Simulation summary

When Be₄La₂YScO₁₀ (P1, #1) is calculated with DFT-PBEsol (remark: doubtful), the hole mass (harmonic mean over directions) is 1.363 m_e.

When ordered Sn₀.₂₅Ge₀.₂₅Si₀.₅O₂ (Immm, #71) is calculated with WC, the hole mass (harmonic mean over directions) is 1.323 m_e.

We ran AM05 on ordered ZnS₀.₄Te₀.₆ (R3m, #160) and found that its hole mass (harmonic mean over directions) is 0.218 m_e.

When ZrGeSi4N8 (C2/m) is calculated with GFN1-xTB (tight binding), the hole mass (harmonic mean over directions) is 1.024 m_e, the shear modulus (Hill average) is 138.1 GPa, the Young's modulus (Hill average) is 342.0 GPa and the highest zone-centre vibration of the computed cell is 768.2 cm⁻¹.

We ran DFT-PBE on Y₂In₂AlN₅ (Imm2, #44) (remark: doubtful) and found that its hole mass (harmonic mean over directions) is 0.563 m_e.

When ordered Cs₀.₅Rb₀.₅AsO₂ (Pmc2₁, #26) is calculated with PBE+D3(BJ), the hole mass (harmonic mean over directions) is 3.008 m_e and the energy of mixing from RbAsO2 and CsAsO2 in the Pbcm structure is 5.636 meV/atom.

When Sr₂TiPbO₆ (P4mm, #99) is calculated with DFT-r2SCAN (remark: doubtful), the hole mass (harmonic mean over directions) is 1.282 m_e.

We ran GFN1-xTB (tight binding) on B₆N₃As₂P (P31m, #157) and found that its hole mass (harmonic mean over directions) is 0.314 m_e, its shear modulus (Hill average) is 139.9 GPa, its Young's modulus (Hill average) is 346.0 GPa, its highest zone-centre vibration of the computed cell is 937.7 cm⁻¹, its Poisson's ratio (Hill average) is 0.236 and its Vickers hardness (empirical estimate) is 21.13 GPa.